Task: estimate the r²SCAN+rVV10 result for the band of the Si-H stretch of SiH bonded to three Si (one mode per cell) at the reacting site after the step GeH4(g) → GeH3* + H* (at the two atoms of one dimer (bare Si and bare Si)) on adsorbate-free Si(001)-(2x1) (2.4 nm² cell) (remark: the product may have lower forms).
Answer: mean internuclear distance r of the bonds taking part in the stretch 1.492 Å and Cartesian interatomic force constant along the bond 16.1 eV/Å²